Computed values

## ZrTi2TaSi8 in Pmm2, No. 25, Sb on the Si site (site 4 of 8), 3.12% Sb doping
r2SCAN results
density of states within about 0.4 eV of the Fermi level: 0.353 states/eV per atom

## Li5TaO5 in C2/m, No. 12, neutral Ta-on-Li antisite (site 2 of 3), periodic cell with 33 atoms
PBEsol results
mean outward shift of the defect site's first shell of neighbours: 0.006 Å
largest shift of a host atom: 0.263 Å

## face-centered cubic gold(111), 11.8 Å thick film
MS2 results
surface energy: 1.05 J/m2
experimental value: Au (Fm-3m): mean surface energy 1.35 J/m²

## TaSnSe4 in P2/m, No. 10, Ga on the Sn site, 1-in-4 replacement
rev-vdW-DF2 results
density of states within about 0.4 eV of the Fermi level: 0.346 states/eV per atom

## MgZn2O3 in P3m1, No. 156, Ga on the Zn site (site 3 of 4), 1-in-12 replacement
LDA results
remark: doubtful: it includes the strain energy of another functional's geometry
substitution energy: 0.10 eV

## alpha-quartz germanium dioxide
r2SCAN results
calculated smallest direct gap: 3.912 eV
experimental value: band gap 6.6 eV (hexagonal, quartz type)

## SnSiO4 in P-421m, No. 113, neutral Sn-on-Si antisite, 24-atom supercell, referenced to the pure elements
SCAN results
remark: doubtful: it includes the strain energy of another functional's geometry
defect formation energy: 3.33 eV

## SiGe3C4 in P-43m, No. 215, Sb on the Si site, 1-in-4 replacement
PBEsol results
remark: doubtful: the moment doesn't fit the electron count, so bands are partly filled on this k-mesh
net spin moment of the cell: 0.546 μB
largest spin moment on one atom: 0.014 μB

## Al4P3N in P-43m, No. 215, Se on the P site, 1-in-12 replacement
PBE results
substitution energy: 0.06 eV

## YSc2InN4 in C2/m, neutral In vacancy, 32-atom cell
vdW-DF-cx results
remark: doubtful: the moment doesn't fit the electron count, so bands are partly filled on this k-mesh
calculated widest gap near the Fermi level: 1.127 eV
calculated gap between filled and empty levels: 0.000 eV

## Al3Ir in P63/mmc, No. 194, Mo on the Al site, 1-in-36 replacement
PBEsol results
remark: doubtful: it includes the strain energy of another functional's geometry
substitution energy: 0.01 eV

## In2GaAs3 in Imm2, (100) surface, 4.2 Å film
PBEsol results
calculated smallest direct gap: 1.596 eV

## vacancy-ordered double perovskite cesium hexabromoplatinate(110), 15.0 Å thick film
LAK results
remark: doubtful: it includes the strain energy of another functional's geometry
surface energy: 0.16 J/m2

## K2PtC2 in P-3m1, No. 164, P on the C site, 1-in-12 replacement
r2SCAN results
calculated widest gap near the Fermi level: 0.775 eV
calculated gap between filled and empty levels: 0.000 eV

## 1T-platinum diselenide, isolated sheet, 1 ML
LDA (VWN) results
calculated smallest direct gap: 1.493 eV

## HfSnS2Se2, Sb on the Sn site in a sheet, 25% Sb doping
PBEsol results
work function: 5.85 eV